Simulation summary

Pd_Pt in free-standing monolayer 1T-PtSe2; rev-vdW-DF2 (remark: such values missed their lab check); transition level ε(0/-) measured from the VBM 1.56 eV; transition level ε(0/-) measured down from the CBM -0.25 eV; defect level ε(0/-1) with respect to the vacuum level -4.31 eV
an adatom of Se on free-standing monolayer 1T-SnSe2; HSE (remark: such values missed their lab check); transition level ε(2+/0) measured from the VBM 0.43 eV; transition level ε(2+/0) measured down from the CBM 1.09 eV; defect level ε(+2/0) with respect to the vacuum level -6.14 eV
cubic scandium oxide (space group Ia-3), B(i); G₀W₀@r2SCAN + r2SCAN relaxation energies (remark: a lower state may be missing; a charge may not be stable; the host's gap may be too narrow; not converged with the cell's size; not checked against measurements); transition level ε(+/0) measured from the VBM 4.94 eV; transition level ε(0/-) measured from the VBM 4.96 eV
hafnium oxide (HfO2) (space group P42/nmc), Bi(Hf); r2SCAN with HSE06 band edges (remark: spin-orbit coupling matters here, and is left out; the host's gap may be too narrow; this method missed its lab check); transition level ε(+/-) measured from the VBM 2.05 eV; transition level ε(+/-) measured down from the CBM 4.32 eV
HfZrO4 (space group Cmmm), La on Hf's site; HSE (remark: less sure for a partly filled d or f shell; a lower state may be missing; a charge may not be stable; the host's gap may be too narrow; not checked against measurements); transition level ε(0/-) measured from the VBM 0.40 eV; transition level ε(0/-) measured down from the CBM 4.92 eV
sapphire (alumina), Vac(O), net spin 0 μB at charge +2 and 1 μB at charge +1; DD-r2SCAN; transition level ε(2+/+) measured from the VBM 4.54 eV; transition level ε(2+/+) measured down from the CBM 5.61 eV
4H-silicon carbide (space group P63mc), Re(Si), on the hexagonal site of Si, net spin 1 μB at charge 0 and 0 μB at charge -1; DD-r2SCAN; transition level ε(0/-) measured from the VBM 2.82 eV; transition level ε(0/-) measured down from the CBM 0.68 eV
zinc-blende GaP (space group F-43m), Mo on Ga's site; r2SCAN with HSE06 band edges (remark: less sure for a partly filled d or f shell); transition level ε(+/0) measured from the VBM 0.95 eV; transition level ε(+/0) measured down from the CBM 1.31 eV; transition level ε(0/-) measured from the VBM 1.39 eV; transition level ε(0/-) measured down from the CBM 0.87 eV
β-silicon nitride (space group P63/m), Ir(i), in its lowest form at each charge; DD-r2SCAN (remark: not checked against measurements); transition level ε(+/0) measured from the VBM 3.85 eV; pressure coefficient of the (+1/0) transition level relative to the valence band maximum 7 meV/GPa; shift per unit pressure of the (+1/0) trap depth measured from the conduction band edge, EC − ET 7 meV/GPa
IGZO (InGaZnO4) (space group P2/m), Au(Ga), with its cations ordered, net spin 1 μB at charge +1 and 0 μB at charge 0; r²SCAN (remark: this method missed its lab check); transition level ε(+/0) measured from the VBM 0.02 eV; transition level ε(+/0) measured down from the CBM 1.77 eV
V_Mo with a neighbouring H adatom in free-standing 1L 2H-MoS2; r2SCAN+rVV10 (remark: such values missed their lab check); transition level ε(+/0) measured from the VBM 0.13 eV; transition level ε(+/0) measured down from the CBM 1.64 eV; defect level ε(+1/0) with respect to the vacuum level -6.03 eV; transition level ε(0/-) measured from the VBM 1.08 eV; transition level ε(0/-) measured down from the CBM 0.68 eV; defect level ε(0/-1) with respect to the vacuum level -5.08 eV
alpha-gallium nitride, Ru(Ga), net spin 0 μB at charge +1 and 1 μB at charge 0; HISS (remark: this method missed its lab check); transition level ε(+/0) measured from the VBM 2.59 eV; transition level ε(+/0) measured down from the CBM 1.47 eV
zinc-blende gallium(III) arsenide, substitutional Br on the As site; r2SCAN with HSE06 band edges (remark: not converged with the cell's size; spin-orbit coupling matters here, and is left out; a charge may not be stable); transition level ε(2+/+) measured from the VBM 1.21 eV; transition level ε(2+/+) measured down from the CBM 0.15 eV; transition level ε(+/0) measured from the VBM 1.34 eV; transition level ε(+/0) measured down from the CBM 0.02 eV
zinc-blende Ge0.5Si0.5, Al(Ge); r2SCAN with HSE06 band edges + a hydrogenic model with r2SCAN's band mass (remark: this method missed its lab check); transition level ε(0/-) measured from the VBM 0.03 eV; transition level ε(0/-) measured down from the CBM 1.06 eV
m-zirconia, Mg(Zr), in its lowest form at each charge; r²SCAN (remark: not checked against measurements); transition level ε(0/2-) measured from the VBM 0.56 eV; pressure coefficient of the (0/-2) transition level relative to the valence band maximum 5 meV/GPa; shift per unit pressure of the (0/-2) trap depth measured from the conduction band edge, EC − ET -4 meV/GPa
tellurium atom replacing molybdenum in a free-standing 2H-MoTe2 monolayer; HSE (remark: such values missed their lab check); transition level ε(0/-) measured from the VBM 0.82 eV; transition level ε(0/-) measured down from the CBM 0.75 eV; defect level ε(0/-1) with respect to the vacuum level -4.39 eV
adatom of S on free-standing monolayer WS2 (2H) under 2% biaxial compression; dielectric-dependent range-separated hybrid r2SCAN (remark: such values missed their lab check); transition level ε(0/-) measured from the VBM 2.90 eV; transition level ε(0/-) measured down from the CBM 0.22 eV; defect level ε(0/-1) with respect to the vacuum level -3.46 eV
N_i (within the layer) in free-standing single-layer WSi2N4; HSE (remark: the same atoms are lower as another defect; a charge is only barely stable; such values missed their lab check); transition level ε(+/0) measured from the VBM 0.08 eV; transition level ε(+/0) measured down from the CBM 2.56 eV; defect level ε(+1/0) with respect to the vacuum level -5.40 eV
anatase (titanium dioxide), Mg(i); DD-RSH-CAM (remark: a lower state may be missing; this method missed its lab check); transition level ε(2+/+) measured from the VBM 4.22 eV; transition level ε(2+/+) measured down from the CBM 0.44 eV
MgO (space group Fm-3m), Sc on Mg's site; HSE (remark: less sure for a partly filled d or f shell; the host's gap may be too narrow; this method missed its lab check); transition level ε(+/0) measured from the VBM 6.27 eV; transition level ε(+/0) measured down from the CBM 0.27 eV
bixbyite indium oxide, N(O); DD-RSH-CAM (remark: the host's gap may be too wide; this method missed its lab check); transition level ε(3+/2+) measured from the VBM 2.28 eV; transition level ε(3+/2+) measured down from the CBM 1.39 eV; transition level ε(0/-) measured from the VBM 2.90 eV; transition level ε(0/-) measured down from the CBM 0.77 eV
gallium interstitial in methylated silica glass (SiCOH) with two methyls per three silicon atoms, mean over cells' lowest sites; PBEsol on r2SCAN geometries (remark: not checked against measurements; the glass is a bond-switching model; inside a band); transition level ε(2+/+) measured from the VBM -0.52 eV
β-Ga2O3 (space group C2/m), vacancy of Ga, on the Ga site with 4 O neighbours at a mean 1.84 Å, net spin 3 μB at charge +2 and 2 μB at charge +1; HSE (remark: the same atoms are lower as another defect; the spin is unsure); transition level ε(2+/+) measured from the VBM 0.37 eV; transition level ε(2+/+) measured down from the CBM 3.84 eV
free-standing phosphorene monolayer with Sn at one P site; dielectric-dependent range-separated hybrid r2SCAN (remark: the same atoms are lower as another defect; a charge is only barely stable; such values missed their lab check); transition level ε(+/0) measured from the VBM 0.05 eV; transition level ε(+/0) measured down from the CBM 2.10 eV; defect level ε(+1/0) with respect to the vacuum level -5.71 eV